DFT results

Sr2Pb4TeSe5 (space group C2/m, #12); MACE-MPA-0 (machine-learned potential); G_VRH: 22.89 GPa; Hill-averaged Young's modulus: 57.91 GPa; highest zone-center phonon frequency of the computed cell: 171.1 cm-1; mixing energy relative to SrPb2Te3 and SrPb2Se3 in the P-3m1 structure: -3.232 meV per atom; ν (Hill average): 0.265; longitudinal sound velocity vl (polycrystalline): 3.276 km s⁻¹
InAl2BP4 (space group Pm, #6), Sn_P defect (site 4 of 4), substitution level 1/16; r2SCAN; substitution energy E_sub: 0.98 eV